Calculated properties

Q: What does r²SCAN give for SrPb2IrO6 (space group P21/c)?
A: The Ir spin moment magnitude (with SOC) is 0.84 μB and the O spin moment magnitude (with SOC) is 0.12 μB.

Task: estimate the r²SCAN result for In1 Pt8 Y3 (space group R3m).
Answer: imaginary part of the dielectric constant due to interband transitions at 3 eV 15 and imaginary part of the dielectric constant due to interband transitions at 5 eV 6.7

Task: estimate the r²SCAN result for Cu1 F6 Na1 Sr1 (space group P312).
Answer: theoretical E<sub>g</sub>^dir 2.30 eV

Q: What does r2SCAN+rVV10 give for Au1 In2 Se4 (space group I-4)?
A: The partial DOS of Au 5d states at E<sub>F</sub> per eV and Au atom is 1.09, the partial DOS of In 5s states at E<sub>F</sub> per eV and In atom is 0.017, the partial DOS of In 5p states at E<sub>F</sub> per eV and In atom is 0.069 and the partial DOS of Se 4p states at E<sub>F</sub> per eV and Se atom is 0.98.